Computed values

With LDA, we obtain for As substituting for Ge in GeSi7 (space group Amm2) (1 in 4) a calculated widest band gap in the vicinity of the Fermi level of 0.265 eV and a calculated highest occupied to lowest unoccupied eigenvalue gap of 0.000 eV.
With PBEsol, we obtain for magnesium metasilicate ilmenite (0001) (18.3 Å thick film) an electron affinity of 0.97 eV.